Calculated properties

According to optB88-vdW//rev-vdW-DF2, BH3 adsorbate on Ir(111) with a preadsorbed Me-amd density of 2.5 nm⁻² (1.61 nm² cell, Me-amd: N,N'-dimethylacetamidinate) (remark: the same calculation in rev-vdW-DF2 missed its lab check on clean surfaces) has an adsorbate binding energy (negative = attractive) of -2.37 eV.

At the rev-vdW-DF2 level, CH3 on Al/Co-terminated CoAl(110) in the presence of preadsorbed PF3 (3.3 × 10¹⁴ cm⁻²) (A = 0.91 nm²) (remark: this method missed its lab check on clean surfaces) shows an adsorbate binding energy (negative = attractive) of -2.37 eV and a ΔΔE_ads vs. clean surface (positive = weaker binding) of -0.07 eV.

According to r2SCAN+rVV10, W(NtBu)2(NMe2)2 adsorbed on bare bixbyite Y2O3(111) (coverage 0.52 per nm², intact) (remark: not checked against measurements) has an electronic adsorption energy ΔE_ads, exothermic negative of -2.76 eV.

According to RPBE//rev-vdW-DF2, NbCl5/NbSi2(10-12) (Si termination, N(CH3)2 precoverage 3.3 nm⁻²) (A = 1.53 nm²) (remark: the same calculation in rev-vdW-DF2 missed its lab check on clean surfaces; the layer rearranges into a higher form than its reference, and a lower one may exist; the search may have missed a lower arrangement of the layer) has an adsorbate binding energy (negative = attractive) of 1.13 eV.

According to rev-vdW-DF2, Ni(CH2CHCH2)2(ads) on (Ni,Si)-terminated NiSi(111) (Si precoverage = 2.6 atoms/nm²) (A = 1.16 nm²) (remark: this method missed its lab check on clean surfaces) has an adsorbate binding energy (negative = attractive) of -1.78 eV and a ΔΔE_ads vs. clean surface (positive = weaker binding) of 1.42 eV.

At the rev-vdW-DF2 level, CH3CH(CH3)NCHCH3 surface species on a NiAl(100) slab with aluminum termination (remark: this method missed its lab check) shows an adsorbate binding energy (negative = attractive) of -2.43 eV and a ΔE_form with CH4, NH3 and H2 gases as the energy reference of 2.09 eV.

At the r2SCAN+rVV10//rev-vdW-DF2 level, [AlF(CH3CH(CH2)CH3)2] adsorbed on Ni2Al3(10-11) terminated by a layer of Al atoms (remark: the same calculation in rev-vdW-DF2 missed its lab check) shows an adsorbate binding energy (negative = attractive) of -2.29 eV and an E_form using solid Al and CH4, HF and H2 gases as references of 2.13 eV.

According to rev-vdW-DF2//r2SCAN+rVV10, MoO2Cl2 on F-terminated Si(111), all top-layer Si dangling bonds capped by F (associative (non-dissociative) adsorption at 0.87 nm⁻²) (remark: not checked against measurements; an idealized termination) has an electronic adsorption energy ΔE_ads, exothermic negative of -0.33 eV.

According to r2SCAN+rVV10//rev-vdW-DF2, Ru(acac)3 adsorbed on Ru(0001) precovered with 5.7 NH per nm² (1.59 nm² cell, acac: acetylacetonate) (remark: the same calculation in rev-vdW-DF2 missed its lab check on clean surfaces) has an adsorbate binding energy (negative = attractive) of -2.70 eV and a ΔΔE_ads vs. clean surface (positive = weaker binding) of 1.10 eV.

According to optB88-vdW//rev-vdW-DF2, RhF6 adsorbed on Si-terminated MnP-type RhSi(011) (axes b < a < c) precovered with 20.2 Rh per nm² (1.58 nm² cell) (remark: the same calculation in rev-vdW-DF2 missed its lab check on clean surfaces; an adsorbed state may be short-lived) has an adsorbate binding energy (negative = attractive) of -5.78 eV.

According to r2SCAN+rVV10//rev-vdW-DF2, MoO2Cl2 adsorbed on Mo(321) precovered with 12.6 NH per nm² (1.11 nm² cell) (remark: the same calculation in rev-vdW-DF2 missed its lab check on clean surfaces; a bond is so stretched that an adsorbate may be little more than its pieces; it may split as it lands) has an adsorbate binding energy (negative = attractive) of -3.94 eV.

According to optB88-vdW//rev-vdW-DF2, BH3 adsorbed on Rh(111) precovered with 2.5 Me-amd per nm² (1.57 nm² cell, Me-amd: N,N'-dimethylacetamidinate) (remark: the same calculation in rev-vdW-DF2 missed its lab check on clean surfaces) has an adsorbate binding energy (negative = attractive) of -2.46 eV.

At the r2SCAN+rVV10 level, SiH2(NHtBu)2 adsorbed on chlorinated rutile TiO2(110), with 2.6 terminal Cl and 2.6 bridging Cl per nm² (associative (non-dissociative) adsorption at 0.44 nm⁻²) (remark: not checked against measurements; depends on the slab's thickness; at best metastable, as a reacted form is lower in r2SCAN+rVV10; a bond of the surface opens) shows an electronic adsorption energy ΔE_ads, exothermic negative of -1.36 eV.

According to ωB97M-V//r2SCAN+rVV10, MeOH adsorbed on α-cristobalite SiO2(101) with 4.9 OCH3 per nm² (associative (non-dissociative) adsorption at 0.61 nm⁻²) (remark: not checked against measurements; distant slab atoms move, so it may depend on the cell's size) has an electronic adsorption energy ΔE_ads, exothermic negative of -0.49 eV.